With GW (G₀W₀@PBE), we obtain for ZnHgS2 (space group P3m1) (uniaxial strain ∥ [11-20]: +3%) a calculated band gap of 1.02 eV.
Calculations on Ge3Si3N8 (space group P-6) (-0.75% biaxial strain in the (0001) plane) with AM05 (remark: doubtful) yield a hole mass (harmonic mean over directions) of 8.890 m_e.
With SevenNet-0+D3(BJ) (machine-learned potential), we obtain for InGa7S8 (space group P3m1) a shear modulus (Hill average) of 15.83 GPa, a Young's modulus (Hill average) of 40.91 GPa, an elastic constant C11 of 82.99 GPa, an elastic constant C12 of 37.51 GPa, an elastic constant C13 of 8.81 GPa and an elastic constant C33 of 44.62 GPa.
Calculations on CdZn3STe3 (space group Pm) (-1% biaxial strain in the (001) plane) with PBE yield an energy relative to the unstrained cell of 1.423 meV/atom and a mean in-plane stress, positive in tension of -0.721 GPa.
With PBE, we obtain for Tl3AsS3 (space group R3m) (shear strain of +6.75% between the [0001] and [11-20] directions) a hole mass (harmonic mean over directions) of 0.377 m_e.
With PBEsol, we obtain for GaBP2 (space group P3m1) a formation energy of -0.15 eV/atom.
Calculations on SnZn3MgO6 (space group R3m) with SevenNet-l3i5 (machine-learned potential) yield a formation energy of -1.63 eV/atom.
With PBEsol, we obtain for FeF3 (space group Pm-3m) (+1.6% biaxial strain parallel to (001), zero out-of-plane strain) a largest spin moment on one atom of 3.937 μB, an energy relative to the unstrained cell of 5.265 meV/atom and a mean in-plane stress, positive in tension of 3.708 GPa. Measurements on unstrained FeF3 (pyrochlore, Fd-3m) find an ordered moment of 3.32 μB (for Fe, neutron diffraction).
Calculations on HfVO4 (space group Pc) with r²SCAN yield a largest spin moment on one atom of 1.017 μB.
With PBEsol, we obtain for AgLaO2 (space group R-3m) (+2% strain along [0001], no Poisson relaxation) a lowest optical phonon at the zone centre (negative if imaginary) of 86.39 cm⁻¹.
Calculations on a 2D sheet of GeI2 with PBE0@PBE yield a calculated smallest direct gap of 3.980 eV.
With r²SCAN, we obtain for Sn2InAu2Ag3 (space group Pm) (-2.4% strain along [001], no Poisson relaxation) a density of states within about 0.2 eV of the Fermi level of 0.307 states/eV per atom, an energy relative to the unstrained cell of 3.273 meV/atom and a uniaxial stress, positive in tension of -2.125 GPa.